Calculations on CaLaFe4Si4 (P4/mmm) with MS-PBEl yield a density of states within about 0.2 eV of the Fermi energy of 0.753 states/eV per atom.
Calculations on tungsten diboride (WB2) (R-3m) with SCAN yield a density of states within about 0.2 eV of the Fermi energy of 0.286 states/eV per atom.
With DFT-PBEsol, we obtain for L1₂-ordered Pt3Ag (remark: doubtful) a density of states within about 0.2 eV of the Fermi energy of 0.916 states/eV per atom.
Calculations on Co2Ni (C2/m) with optPBE-vdW yield a density of states within about 0.2 eV of the Fermi energy of 1.098 states/eV per atom, a degree of spin polarisation around E_F of -72.57 % and a largest local spin magnetic moment μ_spin of 1.658 Bohr magnetons.
Calculations on Cr4WC4N (R-3m) with DFT (r2SCAN) yield a density of states within about 0.2 eV of the Fermi energy of 0.519 states/eV per atom, a degree of spin polarisation around E_F of 68.14 % and a largest local spin magnetic moment μ_spin of 2.373 Bohr magnetons.
With DFT-PBEsol, we obtain for Rh2CoGe (I4/mmm) (cell parameters taken from Rh2CoPb) a density of states within about 0.2 eV of the Fermi energy of 1.215 states/eV per atom, an average Fermi velocity of 2.345 10⁵ m/s, a degree of spin polarisation around E_F of -55.51 % and a largest local spin magnetic moment μ_spin of 1.890 Bohr magnetons.
With DFT-PBEsol, we obtain for Co3NiAl4 (Im-3m) a density of states within about 0.2 eV of the Fermi energy of 0.568 states/eV per atom, a degree of spin polarisation around E_F of 21.98 % and a largest local spin magnetic moment μ_spin of 0.241 Bohr magnetons.
Calculations on CaLa3Te4 (Cmmm) with DFT-PBEsol yield a density of states within about 0.2 eV of the Fermi energy of 0.569 states/eV per atom.
Calculations on BaAu2 (P6/mmm) (cell parameters taken from BaGe2) with SOGGA11 yield a density of states within about 0.2 eV of the Fermi energy of 0.499 states/eV per atom, a Hill-averaged shear modulus G_H of 6.79 GPa, a Hill-averaged Young's modulus of 19.48 GPa, an elastic constant C11 of 101.4 GPa, an elastic constant C12 of 99.46 GPa and an elastic constant C13 of 22.78 GPa.
With DFT (r2SCAN), we obtain for W2MoCo3 (Pmm2) (+2.4% (010) biaxial strain) a density of states within about 0.2 eV of the Fermi energy of 1.150 states/eV per atom and an average in-plane normal stress (+ tensile, − compressive) of 5.386 GPa.
Calculations on Sr2Rh2Ni (Immm) with DFT (r2SCAN) yield a density of states within about 0.2 eV of the Fermi energy of 0.842 states/eV per atom.
Calculations on Ni2Te (P6_3/mmc) with DFT-PBEsol yield a density of states within about 0.2 eV of the Fermi energy of 0.824 states/eV per atom, a Hill-averaged shear modulus G_H of 26.03 GPa, a Hill-averaged Young's modulus of 73.37 GPa, an elastic constant C11 of 173.2 GPa, an elastic constant C12 of 154.5 GPa and an elastic constant C13 of 101.7 GPa.
Calculations on CdGaBiTe (R3m) with DFT-PBEsol yield a density of states within about 0.2 eV of the Fermi energy of 0.042 states/eV per atom.
With DFT-PBEsol, we obtain for Mo2Au (I4/mmm) (at 10 GPa) a density of states within about 0.2 eV of the Fermi energy of 0.714 states/eV per atom and an average Fermi velocity of 5.674 10⁵ m/s.
With PBEsol+SOC, we obtain for Fe2NiAlC (P4/mmm) a density of states within about 0.2 eV of the Fermi energy of 0.812 states/eV per atom, a largest local spin magnetic moment μ_spin of 0.898 Bohr magnetons and a largest single-atom μ_orb (magnitude) of 0.008 Bohr magnetons.
Calculations on ScZr2Cu3Al3 (Amm2) with DFT (r2SCAN) yield a density of states within about 0.2 eV of the Fermi energy of 0.511 states/eV per atom.
Calculations on NbCu3Al (Cmcm) (+1.5% uniaxial strain along [001], other dimensions held) with DFT-PBEsol yield a density of states within about 0.2 eV of the Fermi energy of 0.468 states/eV per atom, an energy difference ΔE with respect to the unstrained lattice of 2.493 meV per atom and an applied uniaxial stress (σ > 0 for tension) of 3.906 GPa.
With DFT (LDA), we obtain for IrNi3Si2 (P-6m2) a density of states within about 0.2 eV of the Fermi energy of 0.556 states/eV per atom.
Calculations on orthorhombic iron tetraboride (+1% [010] uniaxial strain) with DFT-PBEsol yield a density of states within about 0.2 eV of the Fermi energy of 0.362 states/eV per atom, an energy difference ΔE with respect to the unstrained lattice of 1.401 meV per atom and an applied uniaxial stress (σ > 0 for tension) of 6.499 GPa.
Calculations on ZrTiFe2Ir2Si2 (P-4m2) with DFT-PBEsol yield a density of states within about 0.2 eV of the Fermi energy of 0.464 states/eV per atom.
With SG4, we obtain for ScWMo4 (C2/m) a density of states within about 0.2 eV of the Fermi energy of 0.668 states/eV per atom.
With hybrid DFT (HSE06), we obtain for Rh2CoPtAl4 (R-3m) (+1% (0001) biaxial strain) a density of states within about 0.2 eV of the Fermi energy of 0.149 states/eV per atom, a degree of spin polarisation around E_F of 25.57 % and a largest local spin magnetic moment μ_spin of 1.684 Bohr magnetons.
Calculations on TaNb4Ru5 (P2/m) (pressurized to 5 GPa) with DFT (LDA) yield a density of states within about 0.2 eV of the Fermi energy of 0.658 states/eV per atom.
Calculations on V3WCN2 (Imm2) (cell parameters taken from Nb3WCN2) with DFT-PBEsol yield a density of states within about 0.2 eV of the Fermi energy of 0.751 states/eV per atom.